Task: estimate the HSE06+D3(BJ) result for a V_S–H complex near the a-Al2O3/1L-MoS2 interface (distance to interface 1 = 1.5 Å, in 1L-MoS2) (remark: one site in one model; this method missed its lab check).
Answer: Fermi level at the 0/-1 charge-state crossover, relative to the monolayer MoS2 VBM 1.36 eV

Task: estimate the HISS result for an O vacancy near the interface of an amorphous SiO2 layer on a MoS2 monolayer (4.1 Å deep in the a-SiO2 layer measured from interface 1, bonded to 2 Si) (remark: one site in one model; a metastable level in HSE06; includes a wider rearrangement of the stack; the same calculation in HSE06 missed its lab check).
Answer: Fermi level at the +2/+1 charge-state crossover, relative to the monolayer MoS2 VBM 1.02 eV

Task: estimate the TASK result for an O vacancy near the interface of an amorphous HfO2 layer on a MoS2 monolayer (3.0 Å deep in the a-HfO2 layer measured from interface 2, bonded to 4 Hf) (remark: one site in one model; one charge is only metastable; a nearby site is lower; a lower state of another sort isn't counted; a lower structure may be missing; the same calculation in HSE06 missed its lab check).
Answer: Fermi level at the +2/+1 charge-state crossover, relative to the monolayer MoS2 VBM 2.68 eV